Computed values

ordered Hf1.5Zr2.5Zn [Amm2, no. 38]; PET-OMat-S (machine-learned potential); energy of formation: -0.09 eV/atom
MgMnCu4Zn2 [P4/mmm, no. 123]; optPBE-vdW (remark: doubtful: it includes the strain energy of another functional's geometry); energy of formation: -0.03 eV/atom
Cd4Sn3S7 [Imm2]; rev-vdW-DF2 (remark: doubtful: it includes the strain energy of another functional's geometry); energy of formation: -0.59 eV/atom
Ga2B2N3As [R3m, no. 160]; DFT-r2SCAN; energy of formation: -0.36 eV/atom
CdZn3Se3Te [Ima2]; PET-MAD-S 1.6+D3(BJ) (machine-learned potential); energy of formation: -0.73 eV/atom
SrMgAl4 [F-43m, no. 216]; DFT-HSE06; energy of formation: -0.09 eV/atom
SrMn2O8 [P-3m1, no. 164]; rVV10; energy of formation: -1.76 eV/atom
SrAl2ZrO6 [R32, no. 155]; MACE-MPA-0 (machine-learned potential); energy of formation: -3.13 eV/atom